First-principles data

[HSE06 hybrid DFT] α-quartz SiO₂ in P3₂21, V_O–V_O, charge -1, spin 1/2, about C2 symmetry, nucleus: O with 2 Si at 1.61 Å, 3.67 Å from the atom with the most spin, mean of 2 alike: principal ¹⁷O hyperfine value (smallest in size) = -5.37 MHz, principal ¹⁷O hyperfine value (middle in size) = -5.44 MHz, principal ¹⁷O hyperfine value (largest in size) = -7.44 MHz, core-polarization part of the isotropic ¹⁷O hyperfine coupling = 0.31 MHz
[HSE06 hybrid DFT] monoclinic HfO2 in P21/c, Cu on Hf's site, charge -2, spin 1/2, about C1 symmetry, nucleus: O with 1 Cu at 2.11 Å and 3 Hf at 2.12 to 2.22 Å, 2.11 Å from the atom with the most spin: principal ¹⁷O hyperfine value (smallest in size) = -28.4 MHz, principal ¹⁷O hyperfine value (middle in size) = -28.5 MHz, principal ¹⁷O hyperfine value (largest in size) = -63.1 MHz, core-polarization part of the isotropic ¹⁷O hyperfine coupling = 8.79 MHz